Computed values

bare Mo(110) versus amorphous Si3N4 with 4.3 NH2 and 4.3 NH per nm², initial uptake of bis(tert-butylimido)bis(dimethylamido)molybdenum after the inhibitor 3-hexyne (100 Pa; a full layer wherever it stays), precursor at 10 Pa / transition-state theory on rev-vdW-DF2//r2SCAN+rVV10 (no better than guessing on published processes) (remark: this method missed its lab check on sticking probabilities; first steps on ideal surfaces, not a film's selectivity; one patch of a glass that a learned potential made; the slab has a lower form; this approach missed its lab check on selectivity; uptake on Mo(110) is rough) / decadic logarithm of the uptake rate ratio r(Mo(110))/r(Si3N4) at 150 °C: -43.5 / decadic logarithm of the uptake rate ratio r(Mo(110))/r(Si3N4) at 250 °C: -35.6 / decadic logarithm of the uptake rate ratio r(Mo(110))/r(Si3N4) at 350 °C: -30.3